Calculated properties

CdHg3Te4 (R3m), In substituting for Hg (site 2 of 3), 1 in 12 by r2SCAN -> unit-cell parameter a 4.686 angstrom, cell parameter along the c axis 45.21 angstrom, doped-site bond distance d_avg, averaged over the 4 nearest neighbours 2.858 angstrom, lattice volume change on a per-atom basis 1.024 %
BaSrGeAs2 (P21) by r2SCAN -> heat of formation -1.06 eV atom⁻¹
Pt3Se4Te2, sheet by r2SCAN -> theoretical widest gap in the density of states around EF 1.205 eV, theoretical HOMO-LUMO energy gap ΔEHL 1.205 eV
Hf4CN3 (#123), neutral missing C atom (v_C), 32-atom cell by r2SCAN+rVV10 -> density of states N(E) averaged over approximately EF ± 0.4 eV 0.272 states/eV per atom
Al4NP3 (#38), neutral missing Al atom (v_Al) (next to 4 P), 32-atom cell, from the pure elements by PET-OMat-S+D3(BJ) (machine-learned potential) -> defect formation energy 3.56 eV
La5Cu2Bi (#140), Sn replacing Bi (Sn_Bi), 1 in 4 by r2SCAN -> density of states N(E) averaged over approximately EF ± 0.4 eV 1.119 states/eV per atom
Pt6AuGa (P4/mmm) by HSEsol -> density of states N(E) averaged over approximately EF ± 0.4 eV 0.687 states/eV per atom
Mg2SiO4 (#164), Mo replacing Si (Mo_Si), 1 in 6 by PBEsol+DMFT -> maximum long-time d-shell magnetic moment in the paramagnetic phase 1.818 Bohr magnetons, maximum instantaneous local moment of a d shell 2.170 Bohr magnetons
TlMnVCl6 (P312) by r2SCAN -> magnetic moment 0.78 μB/atom
Pd2AsTe (#187), (11-20) face, 7.9 Å film by HSEsol -> electron work function 4.99 eV
IrCo2Ga (#216) by PBEsol+SOC -> magnetic moment 0.85 μB/atom
Ti6ZnTe2 (#189), (10-10) face, 12.2 Å film by HSE06 -> electron work function 3.63 eV
Y2GeCl2 (R-3m), sheet, 1 layer by rVV10 -> heat of formation -1.71 eV atom⁻¹
CdZn4SSe4 (I-4m2), (100) surface, 4.0 Å film by LDA -> theoretical lowest direct bandgap 2.122 eV
Ta2Nb2C3 (#166), (10-11) face, 10.7 Å film by r2SCAN -> theoretical energy gap 0.00 eV
SrPtWO6 (#149), neutral missing O atom (v_O), 27-atom cell by HISS -> theoretical widest gap in the density of states around EF 4.141 eV, theoretical HOMO-LUMO energy gap ΔEHL 4.141 eV